{"formula": "CoAgF4", "sg": "Cmmm", "xc": "r²SCAN", "remark": "not the ground state", "theoretical band gap [eV]": 0.40}
{"formula": "Y2S2Se(010) slab", "sg": "Immm", "case": "film 10.7 angstroms in thickness", "xc": "HSE", "surface energy [J/m2]": 0.43}
{"formula": "AlZnCoRh(110) slab", "sg": "F-43m", "case": "film 8.2 angstroms in thickness", "xc": "SevenNet-l3i5 (machine-learned potential)", "surface energy [J/m2]": 1.65}
{"formula": "SnPb4SSe4", "sg": "R3m", "case": "sulfur-site arsenic (AsS), 1-in-4 replacement", "xc": "r²SCAN", "remark": "doubtful", "substitution energy [eV]": 1.35}
{"formula": "GaPtCa", "sg": "P-6m2", "xc": "optB86b-vdW", "theoretical band gap [eV]": 0.00}
{"formula": "SnFe3(111) slab", "sg": "Pm-3m", "case": "film 4.3 angstroms in thickness", "xc": "PBEsol+SOC", "surface energy [J/m2]": 1.44}
{"formula": "Nb5In", "sg": "P4/mmm", "xc": "r²SCAN", "lattice constant a [Å]": 3.418, "lattice constant c [Å]": 9.551}
{"formula": "PtPdF8", "sg": "Imm2", "xc": "SCAN+rVV10", "formation energy [eV/atom]": -1.46}
{"formula": "Rh8Sn", "sg": "I4/mmm", "case": "(110) surface, 11.5 Å film", "xc": "LDA (VWN)", "density of states within about 0.2 eV of the Fermi level [states/eV per atom]": 1.580}
{"formula": "WO3", "sg": "P63/mcm", "case": "N substituting for O (next to 1 W), 1 in 18", "xc": "GGA-PBEsol", "substitution energy [eV]": 4.90}
{"formula": "Ir2HfY", "sg": "Immm", "xc": "HSE", "volume [Å³/atom]": 18.4}
{"formula": "LaIr2Zn2B", "sg": "P4/mmm", "xc": "vdW-DF-cx", "density of states within about 0.4 eV of the Fermi level [states/eV per atom]": 0.307}
{"formula": "Sn2Ti6O", "sg": "P-3m1", "case": "neutral native tin interstitial (Sn_i), simulation box of 27 atoms", "xc": "HSE", "density of states within about 0.4 eV of the Fermi level [states/eV per atom]": 0.544}
{"formula": "WTa5C6(100) slab", "sg": "C2/m", "case": "film 14.1 angstroms in thickness", "xc": "GGA-PBEsol", "density of states within about 0.2 eV of the Fermi level [states/eV per atom]": 0.343}
{"formula": "lithium hafnium chloride", "sg": "R-3", "case": "freestanding sheet, 1L nanosheet", "xc": "HSE06+D3", "cleavage energy [J/m2]": 0.15}
{"formula": "CoLaSi3(100) slab", "sg": "I4mm", "case": "film 8.3 angstroms in thickness", "xc": "GGA-PBEsol", "work function [eV]": 3.96}